DFT results

Crystal; System; Theory; Remark; Result
a free-standing (-111) film of 5 cation layers cut from monoclinic (P21/c) ZrO2; with 5 H2O taken up on each face per 44 Å² cell; LDA on r²SCAN+rVV10 geometries; the same calculation in r2SCAN+rVV10 missed its lab check; "surface formation energy (mean of both faces, relative to the crystal and free H2O at 0 K) -1.26 J m-2; ΔE_ads per H₂O vs. the bare slab (exothermic if negative) -1.417 eV"
slab model of the antipolar orthorhombic Pbca HfO₂ (011) surface (free-standing, 7 cation layers); clean slab, indexed to a 10.0 × 5.2 × 5.0 Å bulk cell; r²SCAN on r²SCAN+rVV10 geometries; not checked against measurements; "surface formation energy (mean of both faces) 1.91 J m-2; total energy relative to the bulk m-phase (P21/c) 660.6 meV per cation; polymorph energy of the bulk from which the slab was cut, measured from the monoclinic (P21/c) bulk 44.1 meV per cation; magnitude of the vacuum potential step across the slab 0.00 eV"
free-standing (1̄01) slab of monoclinic (P21/c) Hf₀.₅Zr₀.₅O₂ with 8 cation layers; alternating Hf/Zr planes, (2×1) surface cell, no adsorbates; one-shot HSE06 on r²SCAN+rVV10 orbitals and geometries; not checked against measurements; "surface formation energy (mean of both faces) 1.41 J m-2; total energy relative to the bulk m-phase (P21/c) 386.3 meV per cation"